DFT results

compound & symmetry & system & functional & dilatation ΔV/V [%] \\
\hline
MgRh5 & R32 & at 12 GPa & r²SCAN & -4.673 \\
ZnAlBO4 & #82 & at p = 12 GPa & r²SCAN & -6.503 \\
RuPb2 & I4/mcm & at 6 GPa & r²SCAN & -5.025 \\
BaCu2GeS4 & #152 & at p = 1 GPa & r²SCAN & -1.481 \\
2H-WS2 & - & at p = 6 GPa & r2SCAN+D3(BJ) & -8.068 \\
Sn4S7Se & #160 & at p = 1.5 GPa & r²SCAN & -3.139 \\
skippenite (Bi2Se2Te) & - & at p = 6 GPa & r2SCAN+D3(BJ) & -11.05 \\
mercury zinc selenide HgZnSe2 & #115 & at p = 3 GPa & r²SCAN & -4.566 \\
strontium zinc phosphide SrZn2P2 & #164 & at p = 3 GPa & PBEsol & -3.794 \\
MgZnO2 & I41/amd & at 5 GPa & r²SCAN & -2.605 \\
AgCuHgSnTe4 & #82 & at p = 4 GPa & r²SCAN & -7.113 \\
silver copper indium telluride AgCuIn2Te4 & #82 & at p = 4 GPa & HSE06 & -7.381 \\
SnGe3C2 & P3m1 & at 5 GPa & r²SCAN & -4.330 \\
chalcopyrite CuAlS2 & - & at p = 2 GPa & PBEsol & -2.081 \\
barium lutetium oxide Ba2Lu2O5 & #123 & at p = 8 GPa & r²SCAN & -6.668 \\
cesium rubidium tin oxide CsRbSn2O3 & #166 & at p = 6 GPa & r²SCAN & -15.25 \\